Calculated properties

film of cubic Ir(111) on tetragonal CuAl2(110), coincidence cell 3; r²SCAN+rVV10; ideal work of separation (W_sep): 4.66 J/m²; minimum atom–atom distance between film and substrate: 2.36 angstrom; CPD: 1.12 eV
film of cubic PtIn2(111) on cubic NiSi2(111); r²SCAN+rVV10; ideal work of separation (W_sep): 1.60 J/m²; minimum atom–atom distance between film and substrate: 2.53 angstrom; CPD: -0.477 eV
P31c Si3N4(10-10) on Fm-3m AgCl(110); r²SCAN+rVV10; ideal work of separation (W_sep): 1.71 J/m²; minimum atom–atom distance between film and substrate: 2.05 angstrom; dipole-induced potential shift at the interface: -0.643 eV
film of hexagonal Nb2AlC(0001) on trigonal GaPO4(10-10), coincidence cell 2; r²SCAN+rVV10 (remark: this method failed a lab check: work of separation); ideal work of separation (W_sep): 1.70 J/m²
film of tetragonal CuGaS2(110) on monoclinic PbTi3O7(100); r²SCAN+rVV10; ideal work of separation (W_sep): 0.867 J/m²; minimum atom–atom distance between film and substrate: 1.83 angstrom; dipole-induced potential shift at the interface: 1.22 eV
P213 RuGe(100) on Fd-3m C(100); r²SCAN+rVV10; ideal work of separation (W_sep): 3.35 J/m²; minimum atom–atom distance between film and substrate: 1.93 angstrom; dipole-induced potential shift at the interface: -0.856 eV
film of monoclinic NbSb2(20-1) on tetragonal ZrSiS(001); r²SCAN+rVV10; ideal work of separation (W_sep): 0.509 J/m²; minimum atom–atom distance between film and substrate: 3.20 angstrom; CPD: 0.0988 eV
film of hexagonal WN(0001) on monoclinic Ag2ZnSiS4(010); r²SCAN+rVV10 (remark: this method failed a lab check: work of separation); ideal work of separation (W_sep): 2.27 J/m²
film of tetragonal HgCdTe2(100) [zincblende (110)] on tetragonal ZrO2(101), coincidence cell 3; r²SCAN+rVV10; ideal work of separation (W_sep): 0.515 J/m²; minimum atom–atom distance between film and substrate: 2.26 angstrom; dipole-induced potential shift at the interface: 0.0928 eV
Immm Na2PtO2(010) on Pa-3 RuTe2(110), fit 2; r²SCAN+rVV10; ideal work of separation (W_sep): 0.915 J/m²; minimum atom–atom distance between film and substrate: 2.31 angstrom; dipole-induced potential shift at the interface: -1.28 eV
film of orthorhombic PrScO3(001) on cubic Ge(110), coincidence cell 2; r²SCAN+rVV10; ideal work of separation (W_sep): 1.45 J/m²; minimum atom–atom distance between film and substrate: 1.92 angstrom; dipole-induced potential shift at the interface: -1.71 eV
film of cubic YAg(110) on orthorhombic ScAlO3(001); r²SCAN+rVV10 (remark: this method failed a lab check: work of separation); ideal work of separation (W_sep): 2.22 J/m²
film of cubic Li2O(111) on rhombohedral Ga2O3(01-12), coincidence cell 2; r²SCAN+rVV10; ideal work of separation (W_sep): 1.38 J/m²; minimum atom–atom distance between film and substrate: 1.92 angstrom; dipole-induced potential shift at the interface: -2.05 eV
film of TiO2(100) (P4_2/mnm) on tetragonal MgTa2O6(100); r²SCAN+rVV10; ideal work of separation (W_sep): 2.66 J/m²; minimum atom–atom distance between film and substrate: 1.90 angstrom; dipole-induced potential shift at the interface: -0.416 eV
film of cubic LiGa(111) on cubic Pt(111); r²SCAN+rVV10; ideal work of separation (W_sep): 3.07 J/m²; minimum atom–atom distance between film and substrate: 2.50 angstrom; CPD: -2.83 eV
film of tetragonal Zr2Ni(110) on monoclinic ZnSiO3(100); r²SCAN+rVV10 (remark: this method failed a lab check: work of separation); ideal work of separation (W_sep): 3.21 J/m²